Compound & Case & Theory & Remark & Fluorine binding energy (positive when bound, relative to the free atom) for a charge-conserving reaction at q = -1 [eV] & E$_b$ vs. free F atom (E$_F$ = E$_V$ of Si, positive if bound) [eV] & Energy required to remove F as a free atom with E$_F$ at the center of the Si bandgap [eV] & Fluorine binding energy referenced to the free atom for a Fermi level at the silicon conduction band edge (positive when bound) [eV] \\
\hline
O dangling bond (backed by one Si) with added F near the interface of SiO2 on Si(001) & a-SiO$_2$ side of interface 1, d = 4.0 Å & HSE06 & one site in one model; the site was built around H, so may be tight; a lower structure may be missing; the passivant doesn't stay bonded at the defect; the defect moves or rebonds away from this site; not checked against measurements & 1.84 & 1.84 & 1.86 & 2.42 \\